[r2SCAN with HSE06 band edges] sulvanite Cu3NbS4 (No. 215), chlorine dopant on a sulfur site (ClS): spectral width of the emission at room temperature (h⁺ capture, initial q = 0) = 0.28 eV
[HSE06] monoclinic YSiSe3 (No. 14), selenium monovacancy (VSe), on the 4e position, fractional coordinates 0.28, 0.69, 0.93 (remark: further charges may be stable): (2+/0) CTL above the VBM = 0.78 eV, (2+/0) CTL below the CBM = 1.94 eV, (0/2−) CTL above the VBM = 2.25 eV, (0/2−) CTL below the CBM = 0.47 eV, (2−/4−) CTL above the VBM = 2.50 eV, (2−/4−) CTL below the CBM = 0.22 eV
[r²SCAN] (101)-oriented orthorhombic YCoGe surface (No. 62), terminated by YGe over Y: WF = 3.0 eV
[r²SCAN] wurtzite GaN (P63mc), Ca on Ga's site next to a vacancy of Ga (remark: the host may rearrange around Ca_Ga–v_Ga(0); the host may rearrange around Ca_Ga–v_Ga(-1); Ca_Ga–v_Ga can rearrange into a lower defect): (0/−) CTL above the VBM = 1.15 eV
[r²SCAN] (130)-oriented orthorhombic BaAl2Si3O4N4 surface (No. 36), terminated by AlON2 over Si: theoretical forbidden gap width at the crystal surface = 3.15 eV
[PBE0] monoclinic HfO2 (P21/c), F on O's site next to S on O's site (remark: a level of F_O–S_O may be missing): (3+/+) CTL above the VBM = 2.20 eV, (+/−) CTL above the VBM = 5.74 eV
[r²SCAN] (111)-oriented tetragonal PdAgAu2 surface (No. 123), terminated by PdAgAu2 over PdAgAu2: Δz of surface Pd (positive away from the slab center) = -0.06 Å, Δz of surface Ag (positive away from the slab center) = 0.04 Å, Δz of surface Au (positive away from the slab center) = 0.00 Å
[r2SCAN with HSE06 band edges] monoclinic CaO2 (No. 15), hydrogen in an interstitial position (H_i) (remark: further charges may be stable): unpaired-spin count for q = 0 = 1, unpaired-spin count for q = -1 = 0.00